Computed values

elpasolite Rb2NaAlF6 (space group Fm-3m) by DFT-r2SCAN → shear modulus μ 30.0 GPa, E-modulus 75.2 GPa, Poisson coefficient 0.25, volumetric mass density 3.93 g/cm^3, K 50.4 GPa, Ranganathan–Ostoja-Starzewski anisotropy index 0.03
filled Re3B-type V3PN by DFT-r2SCAN → bulk resistivity times mean free path along the axis where the product is largest 18.1 ×10⁻¹⁶ Ω m²
Ca5Al3 (space group I4/mcm) by DFT-r2SCAN → partial DOS of Ca 3d states at E_F per eV and Ca atom 0.38, partial DOS of Al 3p states at E_F per eV and Al atom 0.77
ErSeF (space group Pnma) by DFT-HSE06 (remark: 4f levels left out) → calculated minimum vertical gap between the valence and conduction bands 2.90 eV
La3SiO2N3 (space group Fmm2) by DFT-r2SCAN → m_e* along b 0.81 m_e, m_e* along a 1.5 m_e, electron effective mass along c 2.3 m_e
C22H24N2O18 (space group P-1) by r2SCAN+rVV10 → calculated band gap E_g 3.26 eV
BaV8O21 (space group P-1) by DFT-r2SCAN → mean Bader basin volume V_Bader of Ba 25.7 Å³, mean Bader basin volume V_Bader of V 6.7 Å³, mean Bader basin volume V_Bader of O 14.4 Å³
La2Ni3GaGe4 (space group P-4m2) by DFT-r2SCAN → mean ε2 over 800–2500 nm (interband only, no Drude term) 25
SrSnO3 (strontium tin oxide) (space group C2/m) by DFT-r2SCAN → hole eff. mass (3° from ab-plane normal) 1.1 m_e, m*_h,b 6.5 m_e, hole effective mass m_h* at 3° from [100] 6.7 m_e
NdRh3Si2 (space group P6/mmm) by DFT-r2SCAN → absorption cross section per unit volume of a small sphere in water from 400 to 700 nm 20 μm²/μm³, absorption cross section per unit volume of a small sphere in water from 700 to 1350 nm 3.9 μm²/μm³
NaScCrCl6 (space group C2/c) by r2SCAN+U+rVV10 → Cr magnetic moment 3.46 Bohr magnetons
Cs2Bi2US6 (space group C2/m) by r2SCAN+rVV10 → modulus of the bismuth nuclear quadrupole coupling e²Qq/h 42.2 MHz, highest ν_NQR(Bi) 6.73 MHz
Ca2Rh2Zn (space group Immm) by DFT-r2SCAN → spectral width of the hyperbolic regime 0.00 eV, mean ε2 over 800–2500 nm (interband only, no Drude term) 23
Sr2CuNpO6 (space group C2/m) by DFT-HSE06 → calculated minimum vertical gap between the valence and conduction bands 3.16 eV
cubic samarium dihydride by DFT-r2SCAN → absorption cross section per unit volume of a small sphere in water from 400 to 700 nm 11 μm²/μm³, absorption cross section per unit volume of a small sphere in water from 700 to 1350 nm 27 μm²/μm³
RbGeCl2F (space group P21/m) by r2SCAN+rVV10 → ΔE_hull 71 meV/atom, E_coh 3.57 eV/atom, volumetric mass density 2.83 g/cm^3
Mg5SnO4(BO3)2 (space group C2/m) by DFT-HSE06 → calculated band gap including spin-orbit coupling 5.91 eV
CsPmCdSe3 (space group Cmcm) by r2SCAN+rVV10 → number of electrons in occupied 5p states per Cs atom 6.0, DOS-weighted average of E − E_VBM over occupied Cs 5p states -7.82 eV, number of electrons in occupied 5d states per Pm atom 1.9, number of electrons in occupied 4d states per Cd atom 10, DOS-weighted average of E − E_VBM over occupied Cd 4d states -8.02 eV, number of electrons in occupied 4p states per Se atom 4.9
C14H8N4S2 (space group P21/c) by r2SCAN+rVV10 shifted to the HSE06 gap → calculated absorption threshold measured from the band-gap energy 0.01 eV, E_onset (direct absorption, α = 10/μm) 2.35 eV, optical absorption coefficient for vertical transitions at a wavelength of 589 nm 0.00 per μm, ideal PCE at 0.5 μm absorber thickness (direct transitions only) 16.1 %
CoAl2S4 (space group Fd-3m) by DFT-r2SCAN → mean Co spin magnetic moment including the spin polarization it induces 2.94 Bohr magnetons
EuTaO4 (europium tantalate) (space group P2/c) by DFT-r2SCAN → Bader partial charge averaged over Eu sites 2.17 e, Bader partial charge averaged over Ta sites 2.97 e, Bader partial charge averaged over O sites -1.28 e
VFeCoGe (space group F-43m) by DFT-r2SCAN → partial DOS of V 3d states at E_F per eV and V atom 0.53, partial DOS of Fe 3d states at E_F per eV and Fe atom 0.29, partial DOS of Co 3d states at E_F per eV and Co atom 0.23, partial DOS of Ge 4s states at E_F per eV and Ge atom 0.004, partial DOS of Ge 4p states at E_F per eV and Ge atom 0.075
Mg15Co (space group P-6m2) by DFT-r2SCAN → Co magnetic moment 1.89 Bohr magnetons
C12H14Cl2N2Zn (space group C2/c) by r2SCAN+rVV10 → m*_h,b 1.7 m_e, hole effective mass m_h* at 4° from the (100) normal 20 m_e